DFT results

formula; space group; functional; result; expt.
CuMg2AlTe4; I-4; hybrid DFT (HSE06); calculated minimum direct energy gap 2.52 eV; -
BiSbSe4; C2/m; r²SCAN+rVV10; calculated minimum direct energy gap 1.25 eV; -
RhF2; P2_1/c; hybrid DFT (HSE06); calculated minimum direct energy gap 2.65 eV; -
CaCu3O4; Pm-3n; DFT (r2SCAN); calculated minimum direct energy gap 0.58 eV; -
SrCuAsF7; P21/c; DFT (r2SCAN); calculated minimum direct energy gap 2.45 eV; -
KOsBeH7; P6_3mc; DFT (r2SCAN); calculated minimum direct energy gap 2.69 eV; -
Cu3PSe2S2; Pmn21; hybrid DFT (HSE06); calculated minimum direct energy gap 1.61 eV; -
niobium(IV) oxide; I4/mmm; r²SCANh; "calculated minimum direct energy gap 1.30 eV; D_calc 5.19 g/cc; decomposition energy (negative if stable) 197 meV per atom"; NbO2 (I41/a): density 5.9 g/cm³ (single crystal, 293 K)